First-principles data

Calculations on a neutral B vacancy in Mg2ZnBN3 (space group P63/mmc) (42-atom cell) with HSE yield a calculated HOMO-LUMO energy gap ΔE_HL of 1.438 eV, a cell spin magnetic moment of 1 μB and a largest single-site spin moment (m_max) of 0.300 μB. With LDA, we obtain for SnCo2Zr2 (space group Cmmm, no. 65) a near-Fermi-level density of states (DOS, window half-width ≈ 0.2 eV) of 0.850 states/eV per atom. With optB88-vdW, we obtain for a tantalum dopant on a niobium site (12-fold site) in Nb5Te4 (space group I4/m, no. 87) (substitution level 1/15) a near-Fermi-level density of states (DOS, window half-width ≈ 0.4 eV) of 0.658 states/eV per atom. Calculations on Nb2CN(11-20) (space group P3m1, no. 156) (6.2 Å thick film) with HSE yield a near-Fermi-level density of states (DOS, window half-width ≈ 0.2 eV) of 0.371 states/eV per atom. Calculations on SnCu2S2Se(110) (space group Cmc21, no. 36) (11.6 Å thick film) with r²SCAN yield an ionization potential of 5.08 eV. Calculations on a (100) slab of Rb2PBr5 (approximately 12 Å thick, indexed in the ordered unit cell, with Cl on the outermost Br sites) with HSE yield an EA of 2.98 eV. Calculations on the (010) surface of MgZn4Se4Te (space group Imm2) (6.1 Å film) with HSE12 yield an ionization potential of 5.98 eV. Calculations on Ti substituting for W in δ-WN (space group P-6m2) (1 in 18) with r²SCAN yield a substitution energy E_sub of -4.55 eV. With HSE, we obtain for a vanadium dopant on a zirconium site in ZrNa2TeO6 (space group R-3, no. 148) (substitution level 1/4) (remark: doubtful) a calculated maximum bandgap in the neighbourhood of the Fermi energy of 2.787 eV. Calculations on a neutral Ta interstitial in TaNb2MoS8 (space group Cm) (24-atom cell) with r²SCAN+rVV10+SOC (remark: doubtful: the cells may differ in a second way, such as a distortion that only some of them made, so their differences needn't come from the stated change) yield a near-Fermi-level density of states (DOS, window half-width ≈ 0.4 eV) of 0.393 states/eV per atom. With r²SCAN, we obtain for Mn2TaSi(110) (space group Fm-3m, no. 225) (8.2 Å thick film) (remark: doubtful) an E_vac − E_F of 4.56 eV. With GGA-PBEsol, we obtain for ordered AgCl0.5I0.5 (space group I-42d, no. 122) an elastic stiffness constant C33 of 42.10 GPa, an elastic stiffness constant C44 of 7.75 GPa, a Γ-point frequency of the computational cell's topmost phonon branch of 189.4 cm-1, a Voigt-Reuss-Hill Poisson ratio ν_VRH of 0.439, a polycrystalline longitudinal sound velocity of 2.792 km s⁻¹ and a polycrystalline transverse sound velocity of 0.919 km s⁻¹.